First-principles data

Calculations on Zn2Ag2MgTm (C2221) with DFT-r2SCAN yield a density of 8.18 g/cm³, an energy above competing phases of 56 meV/atom and a states at Fermi level of 0.47 per eV per atom.
Calculations on H3B7O9 (C2) with DFT-PBE yield a volume of 26.3 Å³ per atom.
With DD-r²SCANH with spin-orbit coupling, we obtain for In4CaCl6 (P4/mnc) an excess of the least direct gap over the band gap by DD-r2SCANH of 0.01 eV.
Calculations on CrCaO2 (P4/mmm) with r²SCAN+U yield an energy of formation of -2.58 eV per atom.
With DFT-r2SCAN, we obtain for Ag7O10 (R-3m) an energy of formation of -0.10 eV per atom.
With DFT-r2SCAN, we obtain for Mo2CrTlO8 (P-3) an energy of formation of -2.06 eV per atom.
Calculations on VTlCs2F6 (Fm-3m) with DFT-r2SCAN (remark: the magnetic order is undecided) yield a largest atomic moment of 1.53 μB, a magnetisation of 0.12 T and a lead of parallel spins over the best other order of 0.0 meV per magnetic atom.
With DFT-r2SCAN, we obtain for CaCd(SeO3)2 (P21/c) an energy of formation of -1.56 eV per atom.